According to optB88-vdW on rev-vdW-DF2 geometries, an ordered monolayer of the carboxylic acid C3H6O2 (R-COOH → RCOO* + ½ H2, R = ethyl) on pristine (110) face of RuAl (remark: this kind of calculation missed its lab check; r2SCAN+rVV10's magnetism here may be an artefact) has a grafting density giving the lowest per-molecule energy (of 3.19, 3.99 and 5.32) of 5.32 molecules/nm².